DFT results

harmonic transition-state theory on RPBE//rev-vdW-DF2 predicts that the surface step RuOF₄* + Zn* → RuOF₃* + ZnF* on the (0001) face of ruthenium (remark: the saddle is only one stage's, and another may be higher; DFT didn't follow the whole path) has a base-10 logarithm of the per-site forward rate constant in s⁻¹ at 200 °C and unit coverages of 12.8, a base-10 logarithm of the per-site forward rate constant in s⁻¹ at 300 °C and unit coverages of 12.7, a base-10 logarithm of the per-site forward rate constant in s⁻¹ at 400 °C and unit coverages of 12.7 and a log10(k_rev/s⁻¹) at 300 °C, per site at unit coverages of 2.1.
harmonic transition-state theory on rev-vdW-DF2 predicts that the dissociation of adsorbed NH₃ into adsorbed NH₂ and H on the Ir(111) surface precovered with 1.2 MeCp ligands per nm² (slab area 1.61 × 10⁻¹⁴ cm² per cell) (remark: this method missed its lab check on clean surfaces' barriers) has a log10 of the forward rate constant in s⁻¹ at 200 °C of 1.4, a log10 of the forward rate constant in s⁻¹ at 300 °C of 3.4, a log10 of the forward rate constant in s⁻¹ at 400 °C of 4.8 and a log10(k_rev/s⁻¹) at 300 °C, per site at unit coverages of 6.4.
harmonic transition-state theory on rev-vdW-DF2 predicts that SiHOCH(CH₃)₂* → CH₃CH(CH₃)O* + SiH* on TiSi₂(021) (C49, Si-term., a < c < b) (remark: this method missed its lab check on barriers; the surface itself rearranges) has a log10 of the forward rate constant in s⁻¹ at 200 °C of 11.8, a log10 of the forward rate constant in s⁻¹ at 300 °C of 12.1 and a log10 of the forward rate constant in s⁻¹ at 400 °C of 12.3.
harmonic transition-state theory on RPBE//rev-vdW-DF2 predicts that the reaction SiF3* → SiF2* + F* on Mo(110) has a log10 of the forward rate constant in s⁻¹ at 200 °C of 6.1, a log10 of the forward rate constant in s⁻¹ at 300 °C of 7.3, a log10 of the forward rate constant in s⁻¹ at 400 °C of 8.2 and a log10(k_rev/s⁻¹) at 300 °C, per site at unit coverages of 9.5.
harmonic transition-state theory on RPBE//rev-vdW-DF2 predicts that the elementary step AlH(CH₃)I* → AlHI* + CH₃* on θ-CuAl₂(001) with Al termination has a log10 of the forward rate constant in s⁻¹ at 200 °C of 5.1, a log10 of the forward rate constant in s⁻¹ at 300 °C of 6.3, a log10 of the forward rate constant in s⁻¹ at 400 °C of 7.1, a log10(k_rev/s⁻¹) at 300 °C, per site at unit coverages of 8.6 and a log10 of the probability of reaction per surface impingement from the gas at 300 °C of -0.9.
harmonic transition-state theory on optB88-vdW//rev-vdW-DF2 gives SiFI* dissociation to SiI* + F* on the NiSi(111) surface exposing both Ni and Si (remark: the same calculation in rev-vdW-DF2 missed its lab check on barriers; the surface itself rearranges; an adsorbate has partly split) a log10 of the forward rate constant in s⁻¹ at 200 °C of 3.9, a log10 of the forward rate constant in s⁻¹ at 300 °C of 5.4 and a log10 of the forward rate constant in s⁻¹ at 400 °C of 6.5.
harmonic transition-state theory on RPBE//rev-vdW-DF2 gives the Al(CH₃)₂Cl₂ + NiCl → Al(CH₃)Cl₂ + Ni(CH₃)Cl reaction with all species adsorbed on Al/Ni-terminated NiAl(110) (remark: only an estimate, as no saddle converged) a base-10 logarithm of the per-site forward rate constant in s⁻¹ at 200 °C and unit coverages of 3.2, a base-10 logarithm of the per-site forward rate constant in s⁻¹ at 300 °C and unit coverages of 4.7, a base-10 logarithm of the per-site forward rate constant in s⁻¹ at 400 °C and unit coverages of 5.7 and a log10(k_rev/s⁻¹) at 300 °C, per site at unit coverages of 1.5.
harmonic transition-state theory on r2SCAN+rVV10//rev-vdW-DF2 gives cyclo[CH(SiI₂)CHCHCHCH]* decomposition to adsorbed cyclopentadienyl and SiI₂* over Ni-terminated δ-Ni₂Si(100) (indexed with b < a < c) (remark: the same calculation in rev-vdW-DF2 missed its lab check on barriers) a log10 of the forward rate constant in s⁻¹ at 200 °C of -3.5, a log10 of the forward rate constant in s⁻¹ at 300 °C of -0.4 and a log10 of the forward rate constant in s⁻¹ at 400 °C of 1.8.
harmonic transition-state theory on RPBE//rev-vdW-DF2 predicts that the reaction CHCHCHC* → CHCHC* + CH* on Co/Si-terminated CoSi(100) has a log10 of the forward rate constant in s⁻¹ at 200 °C of -1.4, a log10 of the forward rate constant in s⁻¹ at 300 °C of 1.2, a log10 of the forward rate constant in s⁻¹ at 400 °C of 3.1 and a log10(k_rev/s⁻¹) at 300 °C, per site at unit coverages of 4.7.
harmonic transition-state theory on RPBE//rev-vdW-DF2 gives the decomposition of adsorbed Ta(NH)F₄ to adsorbed TaNF₄ and adsorbed H on the nitrogen-terminated (101̄1) face of ε-TaN a log10 of the forward rate constant in s⁻¹ at 200 °C of 2.6, a log10 of the forward rate constant in s⁻¹ at 300 °C of 4.5, a log10 of the forward rate constant in s⁻¹ at 400 °C of 5.9 and a log10(k_rev/s⁻¹) at 300 °C, per site at unit coverages of -4.7.
harmonic transition-state theory on r2SCAN+rVV10//rev-vdW-DF2 gives the reaction TiCpCl3* + H* → TiCl3* + CpH* on N/Ti-terminated TiN(100) (remark: the same calculation in rev-vdW-DF2 missed its lab check on barriers; the saddle is only one stage's, and another may be higher; a lower minimum lies just before the saddle; DFT didn't follow the whole path) a base-10 logarithm of the per-site forward rate constant in s⁻¹ at 200 °C and unit coverages of 7.5, a base-10 logarithm of the per-site forward rate constant in s⁻¹ at 300 °C and unit coverages of 8.2 and a base-10 logarithm of the per-site forward rate constant in s⁻¹ at 400 °C and unit coverages of 8.8.
harmonic transition-state theory on r2SCAN+rVV10//rev-vdW-DF2 gives the elementary step cyclo[CH₂CH₂CHCHCH₂CHCHCH]* + O* -> cyclo[CH₂CHCHCH₂CHCHCHCH]* + OH* on the Cu(111) surface (remark: the same calculation in rev-vdW-DF2 missed its lab check on barriers) a base-10 logarithm of the per-site forward rate constant in s⁻¹ at 200 °C and unit coverages of 7.7, a base-10 logarithm of the per-site forward rate constant in s⁻¹ at 300 °C and unit coverages of 8.6, a base-10 logarithm of the per-site forward rate constant in s⁻¹ at 400 °C and unit coverages of 9.3 and a log10(k_rev/s⁻¹) at 300 °C, per site at unit coverages of 4.4.
harmonic transition-state theory on RPBE//rev-vdW-DF2 gives the reaction cyclo[CH2CH2CH2CH2CH2]* → cyclo[CH2CH2CH2CH2CH]* + H* on Hf/N-terminated HfN(100) (remark: the program warned about an electronic state; the reactant is unbound in this method, so this means little) a log10 of the forward rate constant in s⁻¹ at 200 °C of -1.0, a log10 of the forward rate constant in s⁻¹ at 300 °C of 1.3 and a log10 of the forward rate constant in s⁻¹ at 400 °C of 2.9.
harmonic transition-state theory on r2SCAN+rVV10//rev-vdW-DF2 gives the reaction Al(C2H5)(acac)* → Al(acac)* + C2H5* on Al/Sc-terminated Al3Sc(111) (acac: acetylacetonate) (remark: the same calculation in rev-vdW-DF2 missed its lab check on barriers) a log10 of the forward rate constant in s⁻¹ at 200 °C of 2.8, a log10 of the forward rate constant in s⁻¹ at 300 °C of 4.6, a log10 of the forward rate constant in s⁻¹ at 400 °C of 5.9 and a log10(k_rev/s⁻¹) at 300 °C, per site at unit coverages of 7.1.
harmonic transition-state theory on r2SCAN+rVV10//rev-vdW-DF2 gives the reaction Rh(EtCp)(cod)* → Rh(EtCp)* + cod* on Rh(111) (cod: 1,5-cyclooctadiene) (remark: the same calculation in rev-vdW-DF2 missed its lab check on barriers; DFT didn't follow the whole path; the slab's lower magnetic state isn't used) a log10 of the forward rate constant in s⁻¹ at 200 °C of -2.4, a log10 of the forward rate constant in s⁻¹ at 300 °C of 0.3, a log10 of the forward rate constant in s⁻¹ at 400 °C of 2.3, a log10(k_rev/s⁻¹) at 300 °C, per site at unit coverages of -14.4 and a log10 of the probability of reaction per surface impingement from the gas at 300 °C of -0.4.
harmonic transition-state theory on r2SCAN+rVV10//rev-vdW-DF2 predicts that SiFN(CH₃)₂* → N(CH₃)₂* + SiF* on the Si-terminated (101̄1) surface of hexagonal MoSi₂ (remark: the same calculation in rev-vdW-DF2 missed its lab check on barriers; no saddle was found on the path) has a log10 of the forward rate constant in s⁻¹ at 200 °C of 8.1, a log10 of the forward rate constant in s⁻¹ at 300 °C of 9.2, a log10 of the forward rate constant in s⁻¹ at 400 °C of 9.9 and a log10(k_rev/s⁻¹) at 300 °C, per site at unit coverages of 8.7.